Simulation summary

r2SCAN gives Fᵢ migration in Pd in #225 (at the highest saddle for diffusion in three dimensions, F next to 4 Pd) (remark: run without spin, though r2SCAN would give the crystal moments) a d_min(F-Pd) of 2.01 Å, a F offset from the nearest ideal Pd position of 1.47 Å and a F jump distance of 1.96 Å.